First-principles data

We ran GGA-PBEsol on HfFeIr2Co2Ga2 (P-4m2) and found that its a-axis length is 4.012 Å, its length of lattice vector c is 6.627 Å, its ρ is 13.64 g/cm³, its average nearest-neighbour interatomic distance is 2.550 Å and its average bond length from Co to its 13 closest atoms is 2.711 Å.

We ran HISS on a substitutional Cd impurity at the In site (site 2 of 2) in sodium scandium indium chloride NaScIn2Cl6 (R3) (1-in-8 replacement) (remark: doubtful) and found that its calculated largest gap near EF is 1.825 eV.